Calculated properties

Task: estimate the r2SCAN+rVV10 result for the (101) surface of Sr3Al2As4 (C2/c) (ending in Al over As).
Answer: tensile surface stress τ averaged over in-plane directions 0.3 N/m

Task: estimate the DFT (r2SCAN) result for the beta-MgMoO4 (110) surface (top layer O, then O and Mg).
Answer: tensile surface stress τ averaged over in-plane directions 1.3 N/m